We ran r²SCAN on Y4NiGa12 (space group Im-3m) and found that its plasma energy ħω_p is 3.42 eV, its v_F,rms is 6.36 ×10⁵ m/s and its interconnect figure of merit ρλ is 28.7 ×10⁻¹⁶ Ω m². We ran r2SCAN+rVV10 on C16H12BrMnN2O3S (space group P-1) and found that its electron occupation of the 4p subshell per bromine atom is 5.5 and its band center ε_4p − E_VBM of occupied Br states is -1.56 eV. When Sc2ZrRh3 (space group P4/mmm) is calculated with r²SCAN, the modulus of rigidity is 23.0 GPa, the Young's modulus of elasticity is 65.5 GPa, the Poisson's ratio ν is 0.42, the ρ_calc is 7.97 g cm⁻³, the bulk modulus is 135 GPa and the universal anisotropy index A^U is 18. We ran r²SCAN on PdPtB (space group Pmn2_1) and found that its elastic constant C44 is 107 GPa, its elastic constant C55 is 49.8 GPa and its elastic constant C66 is 44.2 GPa.